Calculated properties

Ti2SiO6 (Cc) was studied in HSE06 hybrid DFT (remark: doubtful: it includes the strain energy of another functional's geometry), where its enthalpy of mixing ΔH_mix from the C2/c end members SiO2 and TiO2 equals 5.587 meV atom⁻¹. Within r2SCAN meta-GGA, O12SiTi5 (P1) (remark: doubtful: it includes the strain energy of another functional's geometry) is found to have an enthalpy of mixing ΔH_mix from the C2/c end members SiO2 and TiO2 of 4.815 meV atom⁻¹.